First-principles data

C17H11Br2NO2 (P-1, #2) was studied in HSE06, where its calculated minimum direct band gap equals 2.03 eV and its calculated band gap including spin-orbit coupling equals 1.93 eV.
Within r²SCAN, Ti2VFe (P4/mmm, #123) is found to have a Ti 3d orbital occupancy per atom of 2.9, an occupied Ti 3d band center relative to the Fermi level of -1.96 eV, a V 3d orbital occupancy per atom of 3.9, an occupied V 3d band center relative to the Fermi level of -1.68 eV, a Fe 3d orbital occupancy per atom of 7.0 and an occupied Fe 3d band center relative to the Fermi level of -1.95 eV.
Within r2SCAN+rVV10, Tl2MnU2Se6 (C2/m, #12) is found to have a mean atoms-in-molecules (AIM) charge on Tl of 0.59 e, a mean atoms-in-molecules (AIM) charge on Mn of 1.20 e, a mean atoms-in-molecules (AIM) charge on U of 1.93 e and a mean atoms-in-molecules (AIM) charge on Se of -1.04 e.
The Mössbauer hyperfine parameters of 193Ir in LaIrGa (P6_3/mmc, #194) was studied in r²SCAN, where its isomer shift (IS) at the Ir site relative to Ir metal equals 1.25 mm/s.
ZnV3O(PO4)3 (P2_1, #4) was studied in r2SCAN+U, where its E_f equals -2.43 eV per atom.
Within r2SCAN+rVV10, Fr2Ag2SeS (P2_1/m, #11) is found to have an average volume per atom of 40.8 Å3/atom.
Within r2SCAN+rVV10 shifted to the HSE06 gap, RbTaBr6 (F-43m, #216) is found to have a static refractive index n(0) of 2.03, an ε_∞ of 4.14, a refractive index at 589 nm of 2.20, a V-number of 6.7, a direct absorption onset at α = 1 μm⁻¹ of 2.90 eV and a calculated optical absorption onset relative to E_g of 0.13 eV.
Hf2Ti3N4 (P-3m1) was studied in r²SCAN, where its N(E_F) with SOC equals 0.38 per eV per atom and its cohesive energy including spin-orbit coupling equals 6.75 eV per atom.
C18H15NO3 (P-1, #2) was studied in r2SCAN+rVV10, where its N 2p orbital occupancy per atom equals 3.5 and its mean energy of the filled nitrogen 2p states measured from the valence band edge equals -5.33 eV.
Within r²SCAN, Mn2Rh (Cmcm, #63) (remark: metallic, and in good metals electrons carry most of the heat) is found to have a B/G of 1.68, a longitudinal wave velocity of 5.34 km s⁻¹, a transverse acoustic velocity of 3.08 km s⁻¹, a Debye velocity of 3.42 km s⁻¹, a Debye temperature (Θ_D) of 423 K and a minimum lattice thermal conductivity κ_min of 1.1 W/(m·K).
Ca3P (Pnma, #62) was studied in r2SCAN+rVV10, where its electric field gradient V_zz at P equals -2.57 ×10²¹ V/m² and its phosphorus electric field gradient (EFG) asymmetry parameter equals 0.43.
Within r²SCAN, HfZnAl (P6_3/mmc, #194) is found to have a reflectance at 450 nm of 44 %, a reflectance at 550 nm of 47 %, a reflectance at 633 nm of 50 % and a reflectance at 650 nm of 50 %.